First-principles data

crystal & symmetry & case & functional & cell volume per atom [Å^3/atom] \\
\hline
Ga$_{2}$STe$_{2}$ & No. 44 & - & PET-OMat-S (machine-learned potential) & 30.1 \\
Ta$_{2}$Nb$_{2}$Pt & No. 8 & ε_[010] = +2.4%, uniaxial & SevenNet-l3i5 (machine-learned potential) & 18.1 \\
ScY$_{2}$AlN$_{4}$ & No. 10 & - & r²SCAN & 12.3 \\
CaAl$_{2}$La & No. 225 & - & GGA-PBEsol & 25.6 \\